{"formula": "the reaction Hf(NH2)F2* → Hf(NH)F2* + H* on Hf/N-terminated HfN(100)", "xc": "rev-vdW-DF2", "remark": "the barrier may be too low, as DFT didn't follow the whole path", "N-H distance in the transition state (breaking bond) [Å]": 1.41, "magnitude of the transition state's imaginary frequency (rigid slab) [cm-1]": 1342, "net Bader charge on the adsorbate in the transition state [e]": -0.77, "zero-point correction to the forward barrier [eV]": -0.16}
{"formula": "NH3* + Cl* → NH2* + HCl* on Mo(321) (7.2 Cl/nm² precoverage)", "case": "1.11 nm² cell", "xc": "rev-vdW-DF2", "remark": "the barrier may be too high, as the path starts above the reactants' lowest state; the layer rearranges into a higher form than its reference, and a lower one may exist", "N-H distance in the transition state (breaking bond) [Å]": 1.88, "H-Cl distance in the transition state (forming bond) [Å]": 1.35, "magnitude of the transition state's imaginary frequency (rigid slab) [cm-1]": 81, "net Bader charge on the adsorbate in the transition state [e]": -0.48, "zero-point correction to the forward barrier [eV]": -0.14}